First-principles data

## In3Ga2As4Bi (R3m)
PET-OMAD-S (machine-learned potential) results
Hill-averaged shear modulus GH: 20.37 GPa
E_VRH: 53.79 GPa
elastic stiffness coefficient c11: 76.39 GPa
elastic stiffness coefficient c12: 35.41 GPa
elastic stiffness coefficient c13: 32.65 GPa
elastic stiffness coefficient c33: 96.76 GPa

## InAl2N3 (P-3m1), at 6 GPa
HSE06 results
computed direct band gap: 4.466 eV

## Ag2ScYSr2Se6 (Cm)
HSE06 results
computed electronic band gap: 1.31 eV

## germanium nitride (P31c), -1.2% uniaxial deformation along [11-20]
r2SCAN results
V/N: 12.3 Å3/atom

## RuBaAs2 (R-3m)
r2SCAN+SOC results
E_f: -0.65 eV/atom

## Ru2WSi (P4/mmm)
RPA@r2SCAN results
E_f: -0.31 eV/atom

## HfTi2Sb (P4/mmm)
optB88-vdW results
density of states within about 0.2 eV of the Fermi energy: 1.229 states/eV per atom
average Fermi velocity: 2.233 10⁵ m/s

## magnesium orthosilicate (P-3m1), +1.2% uniaxial deformation along [1-100]
PBEsol results
lowest Γ-point phonon frequency excluding acoustic modes (imaginary reported as negative): 146.3 cm⁻¹
mean electronic dielectric constant ε∞: 2.894
long-wavelength refractive index n∞ averaged over polarisation directions: 1.701
observed: unstrained Mg2SiO4 (forsterite): refractive index = 1.67 (at 589 nm, single value for birefringent crystal)

## MoW5 (C2/m)
PBEsol results
remark: without LO-TO splitting
highest phonon wavenumber at q = 0 (without LO–TO splitting): 251 cm⁻¹

## Mg4CuGa (I422), -3% biaxial strain in the (100) plane
HSE06 results
V/N: 19.1 Å3/atom

## Al3RhCa2 (R-3m)
rev-vdW-DF2 results
V/N: 19.7 Å3/atom

## AlB2-type zirconium diboride (P6/mmm), +1% (10-10) biaxial strain
vdW-DF-cx results
remark: without LO-TO splitting
highest phonon wavenumber at q = 0 (without LO–TO splitting): 782 cm⁻¹